DFT results

* Pd3Al in I4/mmm: MEAM (force field) total-energy difference E − E_Pm-3m -41.63 meV/atom
* LaSb in F-43m: LDA (remark: doubtful: it includes the strain energy of another functional's geometry) total-energy difference E − E_Pm-3m 425.1 meV/atom
* rock salt uranium arsenide: r2SCAN+SOC (remark: doubtful: it includes the strain energy of another functional's geometry) total-energy difference E − E_Pm-3m -155.8 meV/atom
* CdAg3 in No. 63: LDA (remark: doubtful: it includes the strain energy of another functional's geometry) total-energy difference E − E_Pm-3m 12.32 meV/atom
* plutonium monoantimonide (PuSb) in No. 194: HSE (remark: doubtful: it includes the strain energy of another functional's geometry) total-energy difference E − E_Pm-3m -63.19 meV/atom
* KTO (KTaO3) in No. 148: MS2 (remark: doubtful: it includes the strain energy of another functional's geometry) total-energy difference E − E_Pm-3m 33.53 meV/atom
* CsMgF3 in Pm-3m, started as P4/mbm: HSE total-energy difference E − E_Pm-3m 0.00 meV/atom